Simulation summary

Ta2RuSi2 (space group C2/m), (001) surface, 7.9 Å film / r²SCAN-L / workfunction: 4.14 eV
SrCa3Zn2 (space group P4mm), (110) surface, 5.3 Å film / DFT (r2SCAN) / workfunction: 2.75 eV
CaCu2Ge (10-10) surface (space group No. 194), 10.7 Å film / DFT-PBEsol / workfunction: 3.34 eV
SrPdSb (space group P-6m2), (11-20) surface, 9.1 Å film / DFT-PBEsol / workfunction: 3.90 eV
ordered In0.5Ga0.5As (11-20) surface (space group No. 166), 7.7 Å film / DFT-PBEsol / workfunction: 4.86 eV
SrPdAl3, (100)-oriented film, about 13 Å thick, with Ga for the outermost Al / HISS / workfunction: 3.86 eV
CdHg2Te3 (110) surface (space group No. 22), 7.5 Å film / DFT-PBEsol / workfunction: 4.69 eV
Rh2ZnGe (110) surface (space group No. 225), 10.6 Å film / r²SCAN+D3(BJ)-ATM / workfunction: 4.88 eV
ordered Ta0.25Nb0.75Ru (110) surface (space group No. 123), 8.6 Å film / DFT (r2SCAN) / workfunction: 4.66 eV
HfPd4Zn5 (space group P4/mmm), (110) surface, 8.7 Å film / DFT (LDA) / workfunction: 4.59 eV
vanadium, (0001)-oriented film, about 11 Å thick, with Mn for the outermost V / hybrid DFT (HSE06) / workfunction: 4.46 eV
Zr2NiCu (010) surface (space group No. 11), 6.2 Å film / mBEEF / workfunction: 3.78 eV
ScZnIn2 (001) surface (space group No. 63), 7.4 Å film / mBEEF / workfunction: 4.05 eV
ScZrP2 (space group P4/mmm), (110) surface, 10.5 Å film / DFT-PBEsol (remark: doubtful) / workfunction: 3.78 eV
Ag2V3S6Te (space group P-62m), (10-10) surface, 9.4 Å film / DFT (r2SCAN) / workfunction: 4.73 eV
niobium monoxide (110) surface (space group No. 221), 6.9 Å film / DFT (r2SCAN) / workfunction: 2.93 eV
MoAlN2 (11-20) surface (space group No. 156), 9.0 Å film / DFT-PBEsol / workfunction: 3.77 eV
HfGeTe (100) surface (space group No. 129), 9.6 Å film / DFT-PBEsol / workfunction: 4.40 eV
Ti6AuAs2 (10-10) surface (space group No. 189), 6.1 Å film / r²SCAN+D3(BJ)-ATM+SOC / workfunction: 4.02 eV
TaNi2P2, (11-20)-oriented film, about 15 Å thick (on the ordered crystal's own axes) / DFT (LDA) / workfunction: 5.04 eV
Hf4CuGa (101) surface (space group No. 124), 8.1 Å film / optB88-vdW / workfunction: 3.88 eV
bct tin (001) surface (space group No. 139), 6.7 Å film / MGGAC (remark: doubtful) / workfunction: 4.32 eV [measured: Sn (I41/amd): work function = 4.3 eV (clean surface)]
MgPt2Ga (10-10) surface (space group No. 194), 11.0 Å film / rev-vdW-DF2 / workfunction: 4.69 eV
Zr2Sn (001) surface (space group No. 62), 13.7 Å film / DFT (LDA) / workfunction: 3.14 eV
CaAu3Zn3 (0001) surface (space group No. 176), 10.5 Å film / DFT-PBEsol / workfunction: 3.41 eV
ZrRuIn, (010) film, about 12 Å thick ({001} on the underlying tetragonal axes), with Cd for the outermost In / TASK / workfunction: 3.20 eV
Mg4NiAu2 (space group R-3m), (10-10) surface, 3.9 Å film / vdW-DF-cx / workfunction: 3.18 eV
LaPt2Ge (001) surface (space group No. 63), 12.5 Å film / DFT-PBEsol / workfunction: 3.58 eV
CrNi4 (001) surface (space group No. 87), 6.9 Å film / DFT (LDA) / workfunction: 5.02 eV
Pd8In (110) surface (space group No. 139), 11.8 Å film / DFT (LDA) / workfunction: 5.29 eV
ZrNi5Al4 (110) surface (space group No. 123), 4.1 Å film / DFT (r2SCAN) / workfunction: 4.45 eV
Hf3ZnO (110) surface (space group No. 63), 6.4 Å film / vdW-DF3-opt1 / workfunction: 3.78 eV